Calculated properties

Crystal  Symmetry  System  Method  Height relative to the unrelaxed step edge [Å]  Lateral offset from the unrelaxed step edge toward the lower terrace [Å]  Shortest N-W interatomic distance [Å]
W  Im-3m  atomic nitrogen adsorbed on the (110) surface, unreconstructed, with the step along [1-11], on the vicinal (5 4 -1) surface with terraces 11.6 Å wide, one N per 8.2 Å of step, with N at the step, bonded to 2 W of the step's edge  PBEsol  1.02  0.58  1.89